Computed values

formula	system	functional	remark	net Bader charge on the adsorbate [e]	work function change on adsorption [eV]
EtI adsorbed on bare Ru(0001)	coverage 0.99 per nm², intact	r²SCAN+rVV10	at best metastable, as a reacted form is lower in r2SCAN+rVV10	0.11	-1.12